Simulation summary

aqueous cleavage of the Si-Si bond of Si(OH)-Si at a corner of a ten-atom cage cut from silicon and capped with H, as on a (111) face (a cluster model of silicon) by water, alternative direct route with no adduct rather than the lowest route found, in neat water with 3 additional explicit waters by PBE0-D3(BJ)/SMD//B3LYP-D4 (remark: this method missed its lab check) -> Gibbs free energy barrier at 25 °C (largest rise from the reactants or any preceding minimum) 101.2 kJ mol⁻¹